Simulation summary

When Sc$_3$In$_2$Al$_2$N$_7$ in R$\bar{3}$m is calculated with PET-OMat-S (machine-learned potential), the C$_{44}$ is 116.6 GPa, the polycrystalline Poisson's ratio ν (Hill average) is 0.231, the longitudinal wave speed c$_L$ in a polycrystal is 8.057 km s⁻¹, the polycrystalline transverse sound velocity is 4.764 km s⁻¹ and the Debye temperature Θ$_D$ from the average sound velocity is 705.0 K.

We ran MACE-MPA-0 (machine-learned potential) on HfZn2Sb in I-4m2 and found that its C$_{44}$ is 63.83 GPa, its polycrystalline Poisson's ratio ν (Hill average) is 0.269, its longitudinal wave speed c$_L$ in a polycrystal is 4.376 km s⁻¹, its polycrystalline transverse sound velocity is 2.461 km s⁻¹ and its Debye temperature Θ$_D$ from the average sound velocity is 309.9 K.

When Co$_7$Al in Fm$\bar{3}$m is calculated with DFT (PBEsol), the C$_{44}$ is 140.9 GPa, the maximum local spin moment is 1.468 Bohr magnetons, the polycrystalline Poisson's ratio ν (Hill average) is 0.319, the longitudinal wave speed c$_L$ in a polycrystal is 6.328 km s⁻¹, the polycrystalline transverse sound velocity is 3.263 km s⁻¹ and the Debye temperature Θ$_D$ from the average sound velocity is 494.6 K.

We ran PET-MAD-S 1.6 (machine-learned potential) on Ti$_2$Ge$_3$C$_5$ in P3m1 and found that its C$_{44}$ is 72.15 GPa, its polycrystalline Poisson's ratio ν (Hill average) is 0.259, its longitudinal wave speed c$_L$ in a polycrystal is 7.579 km s⁻¹, its polycrystalline transverse sound velocity is 4.325 km s⁻¹ and its Debye temperature Θ$_D$ from the average sound velocity is 617.9 K.

We ran SevenNet-l3i5 (machine-learned potential) on NbNi$_6$Ge in P$\bar{6}$m2 and found that its C$_{44}$ is 43.61 GPa, its polycrystalline Poisson's ratio ν (Hill average) is 0.374, its longitudinal wave speed c$_L$ in a polycrystal is 5.547 km s⁻¹, its polycrystalline transverse sound velocity is 2.484 km s⁻¹ and its Debye temperature Θ$_D$ from the average sound velocity is 365.0 K.

When PtPd5 in P-6m2 is calculated with PET-OMat-S (machine-learned potential), the C$_{44}$ is 25.03 GPa, the polycrystalline Poisson's ratio ν (Hill average) is 0.400, the longitudinal wave speed c$_L$ in a polycrystal is 4.139 km s⁻¹, the polycrystalline transverse sound velocity is 1.693 km s⁻¹ and the Debye temperature Θ$_D$ from the average sound velocity is 229.4 K.

When Ta2GaC in R3m is calculated with PET-OMat-S (machine-learned potential), the C$_{44}$ is 124.5 GPa, the polycrystalline Poisson's ratio ν (Hill average) is 0.264, the longitudinal wave speed c$_L$ in a polycrystal is 5.110 km s⁻¹, the polycrystalline transverse sound velocity is 2.893 km s⁻¹ and the Debye temperature Θ$_D$ from the average sound velocity is 393.4 K.

When RbNa$_2$OCl in P4/mbm is calculated with DFT (PBEsol), the C$_{44}$ is 9.72 GPa, the Γ-point frequency of the computational cell's topmost phonon branch is 354.4 cm⁻¹, the median of the energy distribution of optical transitions is 7.288 eV, the polycrystalline Poisson's ratio ν (Hill average) is 0.194, the longitudinal wave speed c$_L$ in a polycrystal is 4.030 km s⁻¹ and the polycrystalline transverse sound velocity is 2.482 km s⁻¹.

We ran DFT (PBEsol) on Ga2B4As3Bi3 in P3m1 and found that its C$_{44}$ is 49.57 GPa, its polycrystalline Poisson's ratio ν (Hill average) is 0.217, its longitudinal wave speed c$_L$ in a polycrystal is 4.665 km s⁻¹, its polycrystalline transverse sound velocity is 2.803 km s⁻¹ and its Debye temperature Θ$_D$ from the average sound velocity is 340.4 K.

When LiPd$_2$Ni$_9$ in P$\bar{3}$m1 is calculated with PET-OMat-S (machine-learned potential), the C$_{44}$ is 65.21 GPa, the polycrystalline Poisson's ratio ν (Hill average) is 0.298, the longitudinal wave speed c$_L$ in a polycrystal is 5.561 km s⁻¹, the polycrystalline transverse sound velocity is 2.982 km s⁻¹ and the Debye temperature Θ$_D$ from the average sound velocity is 437.6 K.

When Ag$_2$ZnF$_4$ in I$\bar{4}$ is calculated with SevenNet-0 (machine-learned potential), the C$_{44}$ is 2.19 GPa and the polycrystalline Poisson's ratio ν (Hill average) is 0.451.

When Mo$_2$RuNi in P4/mmm is calculated with MACE-MPA-0 (machine-learned potential), the C$_{44}$ is 121.8 GPa, the polycrystalline Poisson's ratio ν (Hill average) is 0.332, the longitudinal wave speed c$_L$ in a polycrystal is 6.218 km s⁻¹, the polycrystalline transverse sound velocity is 3.117 km s⁻¹ and the Debye temperature Θ$_D$ from the average sound velocity is 431.9 K.

When LiScSTe in P3m1 is calculated with MACE-MPA-0 (machine-learned potential), the C$_{44}$ is 11.90 GPa and the polycrystalline Poisson's ratio ν (Hill average) is 0.320.

When PtAl$_4$ in I4/mmm is calculated with PET-OMAD-S (machine-learned potential), the C$_{44}$ is 40.27 GPa, the polycrystalline Poisson's ratio ν (Hill average) is 0.320, the longitudinal wave speed c$_L$ in a polycrystal is 4.887 km s⁻¹, the polycrystalline transverse sound velocity is 2.515 km s⁻¹ and the Debye temperature Θ$_D$ from the average sound velocity is 336.9 K.

When SrAuSn$_2$Si in I4mm is calculated with PET-OMat-S (machine-learned potential), the C$_{44}$ is 22.97 GPa, the polycrystalline Poisson's ratio ν (Hill average) is 0.376, the longitudinal wave speed c$_L$ in a polycrystal is 3.287 km s⁻¹, the polycrystalline transverse sound velocity is 1.465 km s⁻¹ and the Debye temperature Θ$_D$ from the average sound velocity is 167.4 K.

When Hf$_2$TiSb in P4/mmm is calculated with PET-OMat-S (machine-learned potential), the C$_{44}$ is 57.56 GPa, the polycrystalline Poisson's ratio ν (Hill average) is 0.307, the longitudinal wave speed c$_L$ in a polycrystal is 4.104 km s⁻¹, the polycrystalline transverse sound velocity is 2.166 km s⁻¹ and the Debye temperature Θ$_D$ from the average sound velocity is 262.4 K.